Relaxed structures from a DFT study of Ga on Ti's site at the I2 stacking fault on (0001) in Ti (P63/mmc)

They can include metastable forms and reference structures, such as a clean host or a free molecule. Learned potentials proposed many of the starting structures, and made any amorphous part.

A guest at one site (GaTi119), relaxed in r2SCAN:
120
Lattice="8.8077 -5.0851 0 0 10.1703 0 -1.468 -0.8475 23.2781" pbc="T T T"
Ti 5.883 -3.397 2.275
Ti 1.475 -0.852 2.286
Ti 7.325 -0.856 2.283
Ti 4.404 -0.832 2.284
Ti -0.001 1.703 2.286
Ti 2.924 1.688 2.274
Ti 5.885 1.686 2.282
Ti 1.481 4.23 2.284
Ti 7.331 4.233 2.286
Ti 4.403 4.253 2.282
Ti -0.001 6.793 2.275
Ti 2.922 6.772 2.283
Ti 4.395 -2.538 4.577
Ti 7.342 -2.544 4.608
Ti -0.001 -0.001 4.617
Ti 2.933 -0.001 4.609
Ti 5.871 0 4.621
Ti 1.465 2.54 4.609
Ti 4.412 2.547 4.576
Ti 7.339 2.545 4.609
Ti -0.001 5.075 4.577
Ti 2.935 5.085 4.621
Ti 5.874 5.083 4.609
Ti 1.467 7.63 4.608
Ti 5.818 -3.361 6.891
Ti 4.383 -0.858 6.93
Ti 7.356 -0.86 6.93
Ti 1.424 -0.824 6.935
Ti -0.002 1.645 6.935
Ti 2.988 1.725 6.891
Ti 5.872 1.716 6.93
Ti 1.448 4.225 6.93
Ti 4.422 4.227 6.93
Ti 7.38 4.261 6.935
Ti -0.002 6.719 6.891
Ti 2.933 6.801 6.93
Ti 7.344 -2.566 9.251
Ti 4.402 -2.542 9.277
Ga 0 0 9.286
Ti 2.91 0.006 9.251
Ti 5.871 0 9.257
Ti 1.46 2.517 9.251
Ti 4.404 2.543 9.277
Ti 7.357 2.561 9.251
Ti -0.001 5.083 9.277
Ti 2.935 5.085 9.257
Ti 5.896 5.091 9.251
Ti 1.45 7.644 9.251
Ti 7.349 -4.242 11.603
Ti 5.903 -1.702 11.603
Ti 1.463 0.845 11.602
Ti 4.382 0.828 11.603
Ti 7.335 0.878 11.603
Ti 2.908 3.381 11.603
Ti 4.427 5.913 11.603
Ti 1.477 5.964 11.603
Ti 0.001 8.485 11.603
Ti 2.986 -1.722 11.654
Ti 0.001 3.447 11.654
Ti 5.825 3.363 11.654
Ti 5.885 -3.396 13.926
Ti 1.464 -0.844 13.925
Ti 0.002 1.69 13.925
Ti 2.925 1.689 13.928
Ti 7.345 4.241 13.927
Ti 0.001 6.795 13.926
Ti 4.415 -0.85 13.954
Ti 7.339 -0.838 13.956
Ti 5.866 1.689 13.954
Ti 1.471 4.248 13.954
Ti 4.395 4.235 13.954
Ti 2.944 6.775 13.956
Ti 7.342 -4.235 16.273
Ti 2.932 -1.688 16.288
Ti 5.869 -1.698 16.278
Ti 1.465 0.846 16.273
Ti 4.406 0.848 16.278
Ti 7.343 0.851 16.277
Ti 0.004 3.384 16.288
Ti 2.938 3.392 16.278
Ti 5.874 3.392 16.288
Ti 1.464 5.931 16.278
Ti 4.409 5.934 16.277
Ti 0.003 8.476 16.273
Ti 5.873 -3.39 18.592
Ti 1.468 -0.846 18.597
Ti 4.404 -0.848 18.597
Ti 7.34 -0.848 18.589
Ti 0.001 1.694 18.597
Ti 2.935 1.694 18.585
Ti 5.872 1.695 18.596
Ti 1.468 4.238 18.597
Ti 4.404 4.237 18.596
Ti 7.34 4.238 18.59
Ti 0 6.781 18.592
Ti 2.936 6.781 18.589
Ti 7.339 -4.244 20.917
Ti 2.936 -1.702 20.921
Ti 5.878 -1.692 20.918
Ti 7.34 0.841 20.915
Ti 1.474 0.851 20.915
Ti 4.398 0.85 20.918
Ti -0.006 3.394 20.921
Ti 2.935 3.383 20.918
Ti 5.877 3.393 20.922
Ti 1.474 5.936 20.918
Ti 4.398 5.936 20.915
Ti -0.006 8.478 20.917
Ti 5.872 -3.391 23.231
Ti 1.467 -0.848 23.233
Ti 4.404 -0.848 23.236
Ti 7.339 -0.847 23.245
Ti -0.001 1.695 23.233
Ti 2.936 1.695 23.243
Ti 5.871 1.695 23.232
Ti 1.468 4.238 23.236
Ti 4.404 4.237 23.232
Ti 7.34 4.238 23.247
Ti -0.001 6.78 23.231
Ti 2.936 6.779 23.245

A guest at one site (GaTi119), relaxed in r2SCAN:
120
Lattice="8.8077 -5.0851 0 0 10.1703 0 -1.468 -0.8475 23.2781" pbc="T T T"
Ti 5.872 -3.39 2.295
Ti 7.346 -0.852 2.271
Ti 1.476 -0.841 2.289
Ti 4.396 -0.84 2.289
Ti 0.01 1.698 2.289
Ti 2.935 1.694 2.309
Ti 5.863 1.698 2.289
Ti 1.47 4.227 2.289
Ti 4.402 4.229 2.289
Ti 7.332 4.233 2.27
Ti 0 6.781 2.295
Ti 2.936 6.788 2.271
Ti 4.4 -2.523 4.593
Ti 7.358 -2.549 4.594
Ti -0.048 -0.028 4.575
Ti 2.935 0.041 4.623
Ti 5.918 -0.028 4.576
Ti 1.503 2.521 4.623
Ti 4.368 2.522 4.622
Ti 7.32 2.535 4.594
Ti 0.014 5.072 4.593
Ti 2.935 5.139 4.576
Ti 5.856 5.071 4.594
Ti 1.471 7.647 4.594
Ti 5.871 -3.39 6.923
Ti 7.379 -0.871 6.934
Ti 1.434 -0.811 6.916
Ti 4.436 -0.812 6.915
Ti 0.015 1.647 6.916
Ti 5.855 1.647 6.915
Ga 2.935 1.694 6.947
Ti 1.515 4.248 6.915
Ti 4.354 4.247 6.915
Ti 7.299 4.214 6.934
Ti -0.001 6.779 6.923
Ti 2.936 6.826 6.934
Ti 2.935 0.011 9.236
Ti 1.477 2.536 9.236
Ti 4.393 2.536 9.237
Ti 7.356 -2.57 9.266
Ti 4.418 -2.514 9.267
Ti -0.056 -0.033 9.285
Ti 5.926 -0.033 9.285
Ti 7.32 2.515 9.265
Ti 0.032 5.083 9.267
Ti 2.935 5.149 9.285
Ti 5.838 5.082 9.265
Ti 1.452 7.656 9.266
Ti 7.331 -4.24 11.624
Ti 2.936 -1.678 11.584
Ti 5.879 -1.7 11.626
Ti 1.47 0.849 11.58
Ti 4.402 0.849 11.578
Ti 7.349 0.845 11.625
Ti 0.015 3.382 11.584
Ti 2.936 3.388 11.578
Ti 5.858 3.382 11.584
Ti 1.467 5.942 11.626
Ti 4.407 5.942 11.625
Ti -0.006 8.469 11.624
Ti 1.47 -0.845 13.942
Ti 4.402 -0.843 13.942
Ti 0.003 1.695 13.942
Ti 2.938 1.696 13.928
Ti 5.869 1.694 13.942
Ti 1.471 4.234 13.942
Ti 4.401 4.236 13.942
Ti 5.873 -3.391 13.964
Ti 7.351 -0.851 13.953
Ti 7.333 4.234 13.952
Ti 0 6.782 13.964
Ti 2.938 6.792 13.953
Ti 7.343 -4.237 16.282
Ti 2.936 -1.694 16.277
Ti 5.871 -1.692 16.28
Ti 1.47 0.849 16.273
Ti 4.403 0.849 16.275
Ti 7.338 0.848 16.283
Ti 0.001 3.39 16.277
Ti 2.937 3.388 16.275
Ti 5.872 3.39 16.274
Ti 1.47 5.931 16.28
Ti 4.403 5.931 16.283
Ti 0.002 8.478 16.282
Ti 5.872 -3.387 18.597
Ti 1.469 -0.843 18.594
Ti 4.406 -0.847 18.592
Ti 7.339 -0.849 18.596
Ti 0.004 1.693 18.594
Ti 2.934 1.694 18.593
Ti 5.871 1.697 18.594
Ti 1.469 4.239 18.592
Ti 4.405 4.236 18.594
Ti 7.337 4.236 18.594
Ti 0.003 6.779 18.597
Ti 2.934 6.78 18.596
Ti 7.341 -4.237 20.918
Ti 2.935 -1.695 20.917
Ti 5.871 -1.695 20.923
Ti 1.469 0.848 20.923
Ti 4.403 0.849 20.917
Ti 7.34 0.848 20.92
Ti 0 3.389 20.917
Ti 2.937 3.389 20.917
Ti 5.873 3.391 20.922
Ti 1.468 5.932 20.923
Ti 4.404 5.932 20.92
Ti 0.001 8.476 20.918
Ti 2.943 -3.386 23.237
Ti 5.872 -3.398 23.238
Ti 1.468 -0.85 23.242
Ti -1.462 -0.844 23.234
Ti 4.397 -0.844 23.234
Ti -0.002 1.697 23.242
Ti 2.939 1.697 23.244
Ti 5.872 1.687 23.237
Ti -1.461 4.241 23.237
Ti 1.468 4.23 23.234
Ti 4.397 4.241 23.237
Ti -0.007 6.785 23.238

A guest at one site (GaTi119), relaxed in r2SCAN:
120
Lattice="8.8077 -5.0851 0 0 10.1703 0 -1.468 -0.8475 23.2781" pbc="T T T"
Ti 5.83 -3.366 2.259
Ti 7.341 -0.876 2.284
Ti 1.435 -0.828 2.297
Ti 4.379 -0.834 2.285
Ti 0 1.657 2.297
Ti 2.978 1.719 2.259
Ti 5.896 1.71 2.285
Ti 1.467 4.21 2.285
Ti 4.429 4.251 2.285
Ti 7.373 4.257 2.297
Ti 0 6.732 2.259
Ti 2.912 6.795 2.284
Ti 7.322 -2.589 4.595
Ti 4.377 -2.528 4.591
Ga 0 0 4.603
Ti 2.902 0.038 4.595
Ti 5.871 -0.001 4.593
Ti 1.484 2.495 4.595
Ti 4.43 2.558 4.592
Ti 7.389 2.552 4.595
Ti -0.001 5.054 4.591
Ti 2.935 5.085 4.593
Ti 5.905 5.123 4.595
Ti 1.419 7.636 4.595
Ti 5.825 -3.364 6.944
Ti 7.343 -0.873 6.921
Ti 1.433 -0.828 6.907
Ti 4.379 -0.84 6.921
Ti -0.001 1.655 6.907
Ti 2.982 1.722 6.944
Ti 5.89 1.711 6.921
Ti 1.462 4.212 6.921
Ti 4.427 4.246 6.921
Ti 7.373 4.257 6.907
Ti -0.001 6.726 6.944
Ti 2.916 6.796 6.921
Ti -0.001 0 9.241
Ti 5.87 -0.001 9.239
Ti 2.934 5.084 9.239
Ti 4.398 -2.541 9.269
Ti 7.344 -2.547 9.258
Ti 2.929 -0.003 9.257
Ti 1.462 2.538 9.257
Ti 4.407 2.545 9.27
Ti 7.34 2.548 9.258
Ti -0.001 5.079 9.269
Ti 5.877 5.082 9.258
Ti 1.466 7.634 9.258
Ti 7.339 -4.237 11.61
Ti 2.933 -1.691 11.615
Ti 5.871 -1.691 11.605
Ti 1.469 0.848 11.609
Ti 4.409 0.847 11.606
Ti 7.338 0.845 11.605
Ti 0.002 3.386 11.615
Ti 2.938 3.394 11.606
Ti 5.876 3.393 11.616
Ti 1.471 5.93 11.605
Ti 4.401 5.932 11.605
Ti 0 8.474 11.61
Ti 5.872 -3.389 13.946
Ti 1.468 -0.846 13.949
Ti 4.406 -0.847 13.949
Ti 7.339 -0.847 13.947
Ti 0.001 1.695 13.949
Ti 2.937 1.696 13.944
Ti 5.872 1.694 13.948
Ti 1.47 4.239 13.949
Ti 4.403 4.239 13.948
Ti 7.342 4.239 13.949
Ti 0.001 6.78 13.946
Ti 2.936 6.779 13.947
Ti 7.34 -4.239 16.283
Ti 2.937 -1.697 16.282
Ti 5.874 -1.694 16.28
Ti 1.47 0.849 16.281
Ti 4.402 0.848 16.28
Ti 7.34 0.847 16.278
Ti -0.001 3.392 16.282
Ti 2.936 3.388 16.28
Ti 5.874 3.391 16.283
Ti 1.47 5.934 16.28
Ti 4.403 5.933 16.278
Ti -0.001 8.476 16.283
Ti 5.872 -3.39 18.594
Ti 1.469 -0.847 18.595
Ti 4.404 -0.847 18.596
Ti 7.34 -0.847 18.598
Ti 0 1.696 18.595
Ti 2.936 1.695 18.598
Ti 5.871 1.695 18.595
Ti 1.469 4.238 18.596
Ti 4.403 4.237 18.595
Ti 7.34 4.237 18.6
Ti 0 6.78 18.594
Ti 2.936 6.78 18.598
Ti 7.34 -4.235 20.924
Ti 2.937 -1.689 20.922
Ti 5.867 -1.697 20.921
Ti 1.464 0.845 20.917
Ti 4.408 0.844 20.921
Ti 7.34 0.853 20.916
Ti 0.006 3.388 20.922
Ti 2.935 3.396 20.921
Ti 5.87 3.389 20.925
Ti 1.464 5.929 20.921
Ti 4.408 5.93 20.916
Ti 0.002 8.474 20.924
Ti 5.878 -3.396 23.24
Ti 7.34 -0.857 23.23
Ti 1.46 -0.85 23.242
Ti -0.006 1.689 23.242
Ti 2.944 1.7 23.231
Ti 5.874 1.703 23.241
Ti 4.412 4.235 23.241
Ti -0.002 6.789 23.24
Ti 2.928 6.785 23.23
Ti -1.467 -0.847 23.263
Ti 4.404 -0.847 23.252
Ti 1.468 4.238 23.252

A guest at one site (GaTi119), relaxed in r2SCAN:
120
Lattice="8.8077 -5.0851 0 0 10.1703 0 -1.468 -0.8475 23.2781" pbc="T T T"
Ti 5.871 -3.39 2.28
Ti 7.364 -0.861 2.279
Ti 1.453 -0.799 2.28
Ti 4.418 -0.8 2.28
Ti 0.034 1.658 2.28
Ga 2.935 1.695 2.277
Ti 5.836 1.658 2.28
Ti 1.516 4.226 2.28
Ti 4.354 4.225 2.28
Ti 7.315 4.223 2.279
Ti 0 6.78 2.28
Ti 2.936 6.808 2.279
Ti 7.363 -2.554 4.589
Ti 4.401 -2.516 4.59
Ti -0.042 -0.025 4.615
Ti 2.935 0.038 4.574
Ti 5.912 -0.025 4.615
Ti 1.501 2.523 4.574
Ti 4.37 2.523 4.574
Ti 7.314 2.53 4.589
Ti 0.021 5.069 4.59
Ti 2.935 5.132 4.615
Ti 5.848 5.069 4.589
Ti 1.469 7.654 4.589
Ti 5.871 -3.391 6.908
Ti 7.345 -0.852 6.928
Ti 1.473 -0.842 6.919
Ti 4.396 -0.842 6.92
Ti 0.007 1.697 6.919
Ti 2.935 1.694 6.895
Ti 5.864 1.697 6.919
Ti 1.469 4.228 6.92
Ti 4.401 4.23 6.919
Ti 7.331 4.233 6.927
Ti -0.001 6.78 6.908
Ti 2.935 6.787 6.928
Ti 4.407 -2.546 9.26
Ti 7.336 -2.544 9.259
Ti -0.001 0 9.266
Ti 2.936 -0.002 9.257
Ti 5.871 0 9.267
Ti 1.466 2.543 9.257
Ti 4.404 2.543 9.257
Ti 7.344 2.54 9.26
Ti -0.002 5.089 9.26
Ti 2.936 5.084 9.267
Ti 5.871 5.09 9.26
Ti 1.464 7.625 9.259
Ti 7.341 -4.236 11.61
Ti 2.937 -1.694 11.609
Ti 5.873 -1.695 11.609
Ti 1.469 0.848 11.61
Ti 4.405 0.848 11.611
Ti 7.341 0.848 11.611
Ti 0.002 3.39 11.609
Ti 2.937 3.391 11.611
Ti 5.873 3.391 11.608
Ti 1.468 5.933 11.609
Ti 4.405 5.933 11.611
Ti 0.001 8.475 11.61
Ti 4.406 -0.848 13.948
Ti 7.339 -0.848 13.95
Ti 5.873 1.699 13.949
Ti 1.468 4.24 13.948
Ti 4.408 4.237 13.949
Ti 7.339 4.237 13.948
Ti 2.935 6.78 13.95
Ti 5.873 -3.387 13.951
Ti 1.469 -0.845 13.95
Ti 0.003 1.695 13.95
Ti 2.935 1.695 13.95
Ti 0.003 6.78 13.951
Ti 7.341 -4.237 16.281
Ti 2.936 -1.695 16.28
Ti 5.873 -1.694 16.285
Ti 1.469 0.848 16.286
Ti 4.405 0.849 16.281
Ti 7.341 0.848 16.282
Ti 0 3.39 16.28
Ti 2.938 3.39 16.281
Ti 5.874 3.391 16.285
Ti 1.469 5.933 16.285
Ti 4.405 5.933 16.282
Ti 0.001 8.476 16.281
Ti 5.871 -3.396 18.598
Ti 1.468 -0.851 18.6
Ti 4.399 -0.845 18.593
Ti 7.345 -0.843 18.599
Ti -0.003 1.697 18.6
Ti 2.94 1.697 18.601
Ti 5.873 1.689 18.598
Ti 1.468 4.232 18.593
Ti 4.399 4.242 18.598
Ti 7.345 4.241 18.594
Ti -0.006 6.783 18.598
Ti 2.943 6.783 18.599
Ti 7.348 -4.235 20.925
Ti 2.929 -1.689 20.925
Ti 5.88 -1.7 20.913
Ti 1.467 0.847 20.943
Ti 4.397 0.85 20.925
Ti 7.34 0.848 20.938
Ti 0.002 3.382 20.925
Ti 2.934 3.383 20.925
Ti 5.863 3.385 20.913
Ti 1.468 5.942 20.913
Ti 4.405 5.933 20.938
Ti 0.006 8.481 20.925
Ti 2.933 -3.362 23.24
Ti 5.897 -3.402 23.241
Ti 4.445 -0.872 23.214
Ti 5.846 1.683 23.241
Ti -1.445 4.222 23.24
Ti 4.38 4.222 23.241
Ti 7.297 4.213 23.214
Ti 1.467 4.285 23.214
Ti 0.002 6.808 23.241
Ti 1.467 -0.809 23.253
Ti 0.033 1.675 23.253
Ti 2.902 1.676 23.252

A guest at one site (GaTi119), relaxed in r2SCAN:
120
Lattice="8.8077 -5.0851 0 0 10.1703 0 -1.468 -0.8475 23.2781" pbc="T T T"
Ti 5.831 -3.366 2.3
Ti 7.342 -0.875 2.274
Ti 1.435 -0.829 2.263
Ti 4.379 -0.836 2.274
Ti 0 1.657 2.263
Ti 2.978 1.719 2.3
Ti 5.894 1.711 2.273
Ti 1.465 4.21 2.274
Ti 4.429 4.249 2.273
Ti 7.372 4.256 2.263
Ti 0 6.732 2.3
Ti 2.914 6.796 2.274
Ti 4.394 -2.538 4.599
Ti 7.344 -2.548 4.587
Ti 0 0 4.567
Ti 2.928 -0.002 4.586
Ti 5.87 0 4.575
Ti 1.462 2.537 4.586
Ti 4.413 2.548 4.599
Ti 7.341 2.548 4.586
Ti -0.001 5.075 4.599
Ti 2.935 5.084 4.575
Ti 5.877 5.083 4.586
Ti 1.465 7.634 4.587
Ti 5.875 -3.393 6.927
Ti 1.471 -0.85 6.919
Ti 4.405 -0.842 6.923
Ti 7.332 -0.849 6.923
Ti -0.001 1.699 6.919
Ti 2.93 1.692 6.926
Ti 5.875 1.69 6.923
Ti 1.473 4.235 6.923
Ti 4.401 4.243 6.923
Ti 7.335 4.235 6.918
Ti -0.001 6.785 6.927
Ti 2.931 6.775 6.923
Ti 4.404 -2.544 9.26
Ti 7.339 -2.543 9.263
Ti -0.001 -0.001 9.257
Ti 2.936 0 9.262
Ti 5.871 -0.001 9.262
Ti 1.467 2.542 9.262
Ti 4.4 2.54 9.26
Ti 7.338 2.542 9.262
Ti -0.001 5.086 9.26
Ti 2.935 5.085 9.262
Ti 5.87 5.084 9.262
Ti 1.468 7.627 9.263
Ti 7.341 -4.239 11.611
Ti 2.938 -1.696 11.612
Ti 5.873 -1.694 11.612
Ti 1.468 0.847 11.608
Ti 4.403 0.849 11.612
Ti 7.341 0.847 11.61
Ti 0 3.393 11.612
Ti 2.937 3.389 11.612
Ti 5.872 3.39 11.614
Ti 1.469 5.933 11.612
Ti 4.404 5.934 11.61
Ti 0 8.477 11.611
Ti 5.873 -3.39 13.949
Ti 1.468 -0.847 13.95
Ti 0.001 1.695 13.95
Ti 0.001 6.781 13.949
Ti 4.405 -0.847 13.952
Ti 7.341 -0.846 13.952
Ti 2.936 1.695 13.952
Ti 5.872 1.695 13.95
Ti 1.469 4.238 13.952
Ti 4.403 4.238 13.95
Ti 7.34 4.238 13.951
Ti 2.937 6.78 13.952
Ti 7.341 -4.235 16.287
Ti 2.938 -1.689 16.285
Ti 5.867 -1.697 16.284
Ti 1.465 0.846 16.28
Ti 4.409 0.844 16.285
Ti 7.34 0.852 16.279
Ti 0.006 3.389 16.285
Ti 2.935 3.396 16.285
Ti 5.87 3.389 16.288
Ti 1.464 5.93 16.284
Ti 4.408 5.931 16.279
Ti 0.003 8.475 16.287
Ti 5.879 -3.396 18.601
Ti 7.34 -0.856 18.59
Ti 1.46 -0.85 18.602
Ti 4.404 -0.848 18.614
Ti -0.006 1.689 18.602
Ti 2.944 1.7 18.59
Ti 5.874 1.703 18.602
Ti 1.468 4.238 18.614
Ti 4.412 4.235 18.602
Ti 7.341 4.238 18.621
Ti -0.002 6.789 18.601
Ti 2.929 6.785 18.59
Ti 7.34 -4.277 20.937
Ti 2.911 -1.683 20.924
Ti 5.874 -1.723 20.923
Ti 7.34 0.8 20.898
Ti 1.51 0.872 20.898
Ti 4.427 0.864 20.924
Ti -0.002 3.363 20.924
Ti 2.962 3.402 20.924
Ti 5.906 3.41 20.937
Ti 1.445 5.949 20.923
Ti 4.363 5.957 20.898
Ti -0.034 8.495 20.937
Ti 5.858 -3.439 23.234
Ti 7.339 -0.874 23.234
Ti 1.432 -0.811 23.234
Ti 4.404 -0.848 23.234
Ti 0.014 1.645 23.234
Ti 2.959 1.709 23.234
Ti 5.922 1.709 23.234
Ti 1.468 4.238 23.234
Ga 7.34 4.238 23.239
Ti 4.441 4.274 23.234
Ti -0.049 6.793 23.234
Ti 2.913 6.793 23.234
